DFT results

With PET-OMat-S (machine-learned potential), we obtain for In2PAs in P-4m2 (+2.25% biaxial strain in the (001) plane, other dimensions held) a minimum optical phonon frequency ω_min at the Γ point (imaginary modes negative) of 62.16 cm^-1.
Calculations on CaF2 in Fm-3m (+1.5% uniaxial strain along [110], other dimensions held) with DFT (r2SCAN) yield an average nearest-neighbor distance of 2.364 angstrom, a distance from calcium to the closest atom in its first coordination shell of 2.364 angstrom and a distance from Ca to its farthest first-shell neighbor of 2.381 angstrom.
With PBE0, we obtain for ordered PbZr0.5Ti0.5O3 in Amm2 (remark: doubtful: the step to a band edge, which was taken from another method's bands, may not hold here) a calculated lowest direct bandgap of 4.269 eV.
Calculations on TaWN2 in P4/mmm with optB88-vdW (remark: doubtful) yield an average band velocity magnitude at E_F of 6.233 10⁵ m/s.
Calculations on ordered Sn0.2Si0.8C in Imm2 ((001) biaxial strain, ε = -4.5%) with DFT (PBE) yield an a of 3.041 angstrom, a cell length b of 15.28 angstrom, a c of 4.653 angstrom, a density ρ of 4.473 g/cm³, an average nearest-neighbor distance of 1.878 angstrom and a distance from tin to the closest atom in its first coordination shell of 2.093 angstrom.
With DFT (PBEsol), we obtain for TaW2MoP4 in Cm ((001) biaxial strain, ε = +1.6%) a distance from W to its farthest first-shell neighbor of 2.511 angstrom and an ε_zz (z normal to the (001) plane) of -1.117 %.
With PET-OMAD-S (machine-learned potential), we obtain for Cr4ZnSiC2 in P-6m2 ((0001) plane strained biaxially by +1.6%, remaining dimensions unchanged) a strain energy of 7.065 meV per atom and an average in-plane normal stress (+ tensile, − compressive) of 6.457 GPa.
With PET-OMat-S (machine-learned potential), we obtain for NbTi3Si2Ge2 in Pmmm an average volume per atom of 16 A^3/atom.